Calculated properties

We ran r2SCAN+rVV10 on aluminum (110) surface, bare before adsorption, with 4.4 × 10¹⁴ H atoms/cm² adsorbed (0.90 nm² supercell) (remark: a rebuilt layer, which a real surface needn't reach; from a provisional projection) and found that its average ICOHP of the intact Al–Al back bonds before surface modification, for a lifted surface Al that binds 4 added H is -2.68 eV and its average ICOHP of the intact back bonds to Al after modification, for a lifted surface Al atom bonded to 4 added H is -2.12 eV.

We ran r2SCAN+rVV10 on α-Al2O3(0001) bearing 15.3 bridging OH groups per nm², after uptake of 1.5 HCl per nm² (1.37 nm² supercell) (remark: from a provisional projection) and found that its mean ICOHP of the intact O–Al back bonds before modification, for surface O bonded to 1 H of the added atoms is -5.18 eV and its mean ICOHP of remaining oxygen–aluminum back bonds after the modification at surface O attached to 1 added H is -3.91 eV.